Simulation summary

Calculations on K₂InSb (potassium indium antimonide) (space group Cmcm) with DFT-r2SCAN yield a formation energy of -0.35 eV/atom.
Calculations on TcFe₆Si (technetium iron silicide) (space group Cmmm) with DFT-r2SCAN yield a shear modulus of 75 GPa and a Young's modulus of 196 GPa.
Calculations on wurtzite-stannite ZnCu₂GeS₄ (temperature: 600, bands: hse06, carriers: holes, doping: 19) with strained cells' stresses (r²SCAN) yield a longitudinal modulus, as AMSET was given it of 132 GPa.
Calculations on Sr₂ZrPt₇Ge₃ (strontium zirconium platinum germanide) (space group I4̄m2) with the Boltzmann equation for a metal (r²SCAN, scaled by Ziman's formula, with PBEsol's spin-orbit correction) yield a phonon-limited resistivity at 77 K by Ziman's formula in r2SCAN, with any correction for spin-orbit coupling of 10.58 μΩ cm.
Calculations on V₅Ge₃ (vanadium germanide) (space group P6₃/mcm) with DFT-r2SCAN yield a formation energy of -0.38 eV/atom. When V5Ge3 (tetragonal, I4/mcm) is measured, the formation enthalpy is -331.8 kJ/mol (298 K).
Calculations on K₂Mg₃S₄ (potassium magnesium sulfide) (space group P2/c) with HSE06 with spin-orbit coupling yield a density-of-states mass of the n side's electrons of 0.32 mₑ and a calculated excess of its least direct gap over that gap of 0.13 eV.
Calculations on Heusler InMnCu₂ with DFT-r2SCAN yield a shear modulus of 37 GPa and a Young's modulus of 101 GPa.
With DFT-r2SCAN, we obtain for MoCsO₂F₃ (101) (space group Imma) (remark: perhaps lowered by a distortion) a surface energy of 0.21 J/m2.